Simulation summary

Compound  Symmetry  Functional  Real part of the dielectric constant at a wavelength of 633 nm  Imaginary part of the relative permittivity at 633 nm
orthorhombic La<sub>4</sub>CoIr  Cmmm, #65  r2SCAN meta-GGA  -7.1  20